DFT results

Ag₄Bi₂O₅ in No. 25 | r2SCAN meta-GGA | ΔHf: -0.55 eV per atom